First-principles data

## Al₁₂Si (aluminum silicide) [#204], (310) slab
r2SCAN results
surface energy: 0.9 J/m²

## Sc₃Ga₂Ge₃ (scandium gallium germanide) [#108], (110) slab
r2SCAN results
surface energy: 1.0 J/m²

## Bi₂AsTe [#166], (101̄4) slab
r²SCAN+rVV10 results
surface energy: 0.4 J/m²

## Ba2F5 [Ibam], (130) surface
r²SCAN+rVV10 results
surface energy: 0.5 J/m²

## ScIr₂In intermetallic [#225], (110) slab
r2SCAN results
surface energy: 1.8 J/m²

## K₃Hg₈In₃ intermetallic [#71], (001) slab
r²SCAN+rVV10 results
surface energy: 0.5 J/m²

## CaAu₂P₄ (calcium gold phosphide) [#70], (117) slab
r2SCAN results
remark: perhaps lowered by a distortion
surface energy: 0.4 J/m²

## MgPdTe (magnesium palladium telluride) [#216], (310) slab
r2SCAN results
surface energy: 0.7 J/m²

## KYTe₂ (potassium yttrium telluride) [#166], (101̄1) slab
r²SCAN+rVV10 results
surface energy: 0.6 J/m²

## MgF₂ (magnesium fluoride) [#205], (311) slab
r²SCAN+rVV10 results
surface energy: 1.0 J/m²

## Ir₃S₈ (iridium sulfide) [#148], (32̄1̄2) slab
r²SCAN+rVV10 results
surface energy: 1.1 J/m²

## Ag₄In₃Al(SeO₄)₈ [#12], (421̄) slab
r2SCAN results
remark: perhaps lowered by a distortion
surface energy: 0.3 J/m²

## Pb24O23Te [Amm2], (102) surface
r²SCAN+rVV10 results
surface energy: 0.3 J/m²

## InRuO₄ (indium ruthenium oxide) [#13], (010) slab
r2SCAN results
surface energy: 1.1 J/m²

## NbWSeS₃ [#6], (001) slab
r²SCAN+D4 results
surface energy: 0.2 J/m²

## Mg₅Pd₃ intermetallic [#140], (112) slab
r²SCAN+rVV10 results
surface energy: 1.1 J/m²

## orthorhombic perovskite NaTaO₃ [#62], (012) slab
r2SCAN results
surface energy: 1.3 J/m²

## Lu₂Mo₃O₁₂ (lutetium molybdenum oxide) [#15], (110) slab
r2SCAN results
surface energy: 0.5 J/m²

## Ba₃Sb₂O₈ [#166], (011̄8) slab
r2SCAN results
surface energy: 0.7 J/m²

## MnSiO₃ [#15], (221̄) slab
r²SCAN+U results
remark: perhaps lowered by a distortion
surface energy: 1.1 J/m²

## AcSb (actinium antimonide) [#225], (100) slab
r²SCAN+rVV10 results
surface energy: 0.6 J/m²

## BiIn7Si8O28 [C2], (111) surface
r2SCAN results
surface energy: 1.0 J/m²

## Hf₂CuSi₂ (hafnium copper silicide) [#12], (311̄) slab
r2SCAN results
surface energy: 2.0 J/m²

## BaMg(SeO₃)₂ [#14], (121̄) slab
r²SCAN+rVV10 results
surface energy: 0.7 J/m²

## RuIr₂ intermetallic [#71], (031) slab
r2SCAN results
surface energy: 2.6 J/m²

## Ag8CrSn3Te4S8 [Fmm2], (111) surface
r²SCAN+rVV10 results
remark: perhaps lowered by a distortion
surface energy: 0.5 J/m²

## ordered Ge₀.₁₂₅Si₀.₈₇₅O₂ [#152], (101̄1) slab
r2SCAN results
remark: may be polar
surface energy: 2.1 J/m²

## Cu₉Au₂Ge (copper gold germanide) [#123], (112) slab
r2SCAN results
surface energy: 1.3 J/m²

## CeHf7O16 [P-1], (11-3) surface
r2SCAN results
surface energy: 1.1 J/m²

## YAuTe₂ (yttrium gold telluride) [#8], (201̄) slab
r2SCAN results
remark: may be polar
surface energy: 0.2 J/m²

## HgCd2SeS2 [Imm2], (010) surface
r²SCAN+rVV10 results
surface energy: 0.4 J/m²

## Pt₂Cd intermetallic [#227], (100) slab
r²SCAN+rVV10 results
remark: perhaps lowered by a distortion
surface energy: 1.4 J/m²